Simulation summary

With LDA, we obtain for a neutral B-on-P antisite in B2NP [R3m] (52-atom cell) (remark: doubtful) a net spin magnetisation per cell of 0.103 Bohr magnetons and a largest local spin magnetic moment μ_spin of 0.024 Bohr magnetons. Calculations on the (10-10) surface of delafossite AgCrO2 [R-3m] (4.4 Å film) with PBE (remark: not the ground state) yield a nearest-neighbor distance averaged over all atoms of 1.937 Å, a film thickness t from the outermost nuclear positions of 4.072 Å and a minimum atomic pair distance r_min of 1.730 Å.